First-principles data

formula  symmetry  functional  remark  E_f [eV/atom]  lab value
orthorhombic TiWTaC3  Imm2  HSE06  doubtful: it includes the strain energy of another functional's geometry  -0.58  -
anatase-type tin(IV) oxide  -  LDA  -  -1.77  SnO2 (rutile, P42/mnm): formation enthalpy -138.8 kcal/mol, or -2.006 eV/atom
YSc3Zn4  P4/mmm  AM05  doubtful: it includes the strain energy of another functional's geometry  -0.35  -
cubic indium orthoniobate  F-43m  MACE-MPA-0 (machine-learned potential)  -  -2.16  -